At the DFT-r2SCAN level, ScTi3N4 (space group Cmmm) shows a modulus of elasticity in shear of 194 GPa and an E-modulus of 472 GPa. According to DFT-r2SCAN, BaPt (space group P63/mmc) has a modulus of elasticity in shear of 19 GPa and an E-modulus of 51 GPa.